Simulation summary

According to r2SCAN, an aluminum–nitrogen divacancy in AlN (aluminium nitride) (charge -2) (remark: such values missed their lab check, which had only other elements) has an initial-state Al 2p core-level shift (CLS) in binding energy vs. pristine bulk, mean over 3 atoms 2.3 Å from the defect centre of -0.26 eV, an average initial-state Al 2p core-level shift (CLS, binding-energy scale) from pristine bulk for 2 atoms in the shell 3.2 Å from the defect center, lower in value of the shell's 2 environments of -1.36 eV, an average initial-state Al 2p core-level shift (CLS, binding-energy scale) from pristine bulk for 2 atoms in the shell 3.2 Å from the defect center, higher in value of the shell's 2 environments of -1.30 eV, an initial-state Al 2p core-level shift (CLS) in binding energy vs. pristine bulk, mean over 2 atoms 3.6 Å from the defect centre of -1.25 eV and an initial-state Al 2p core-level shift (CLS) in binding energy vs. pristine bulk, mean over 2 atoms 3.9 Å from the defect centre of -1.35 eV. At the r2SCAN level, Ge on Al's site next to a vacancy of O in alpha-Al2O3 in R-3c (charge +1) (remark: such values missed their lab check, which had only other elements) shows a defect-induced change in the 2p binding energy of one aluminum atom 2.3 Å from the center of the defect (initial-state model, relative to the perfect crystal) of 0.57 eV, a defect-induced change in the 2p binding energy of one aluminum atom 2.4 Å from the center of the defect (initial-state model, relative to the perfect crystal) of 0.75 eV and a defect-induced change in the 2p binding energy of one aluminum atom 2.6 Å from the center of the defect (initial-state model, relative to the perfect crystal) of 0.66 eV.